DFT results

Q: What does SevenNet-l3i5 (machine-learned potential) give for Rh2MnTi (P4/mmm, #123)?
A: The incompressibility is 222 GPa.

Q: What does PET-OMat-S (machine-learned potential) give for a neutral Co vacancy (next to 8 Co and 4 Cr) in CrCo3 (P4/mmm) (32-atom cell, Co-rich)?
A: The energy of formation is 1.97 eV.

Q: What does r2SCAN+D3(BJ) give for silicon replacing vanadium (12-fold site) in V5Se4 (I4/m, #87) (Si doping level: 20%)?
A: The near-Fermi-level density of states (DOS, window half-width ≈ 0.4 eV) is 0.597 states/eV per atom.

Task: estimate the DFT-r2SCAN result for niobium replacing vanadium in Mo5VTi2 (I4/mmm, #139) (1 of 4 replaced).
Answer: lattice parameter a 6.275 Å, lattice parameter c 6.255 Å, average nearest-neighbor distance at the 8-coordinate dopant site 2.754 Å and relative variation of the volume per atom 0.980 %